{"compound": "amorphous Te71Ge18Sb11", "method": "HSE06", "remark": "a learned potential made the glass", "calculated Eg excluding tail states [eV]": 1.21}
{"compound": "amorphous As41S50.7Te8.3", "method": "HSE06", "remark": "a learned potential made the glass", "calculated Eg excluding tail states [eV]": 2.28}
{"compound": "amorphous Ge20Se80", "method": "HSE06", "remark": "a learned potential made the glass", "calculated Eg excluding tail states [eV]": 2.41}
{"compound": "amorphous Ge24As12Se64", "method": "HSE06", "remark": "a learned potential made the glass", "calculated Eg excluding tail states [eV]": 2.27}
{"compound": "amorphous Se75Si20Ge5", "method": "r2SCAN+D3", "remark": "a learned potential made the glass", "calculated Eg excluding tail states [eV]": 1.94}
{"compound": "amorphous Se64.5As24Ge11.5", "method": "HSE06", "remark": "a learned potential made the glass", "calculated Eg excluding tail states [eV]": 2.23}
{"compound": "amorphous As27Sb10Ge6Te46.7Se10.3", "method": "HSE06", "remark": "a learned potential made the glass", "calculated Eg excluding tail states [eV]": 1.37}
{"compound": "amorphous Te46.9Se23.1Ge18As12", "method": "HSE06", "remark": "a learned potential made the glass", "calculated Eg excluding tail states [eV]": 1.61}
{"compound": "amorphous Te46.7As27Si11Se10.3Ge5", "method": "HSE06", "remark": "a learned potential made the glass", "calculated Eg excluding tail states [eV]": 1.61}
{"compound": "amorphous Te60As24Ge16", "method": "r2SCAN+D3", "remark": "a learned potential made the glass", "calculated Eg excluding tail states [eV]": 1.00}
{"compound": "amorphous Te53As47", "method": "HSE06", "remark": "a learned potential made the glass", "calculated Eg excluding tail states [eV]": 1.33}
{"compound": "amorphous Ge40Te60", "method": "r2SCAN+D3", "remark": "a learned potential made the glass", "calculated Eg excluding tail states [eV]": 0.88}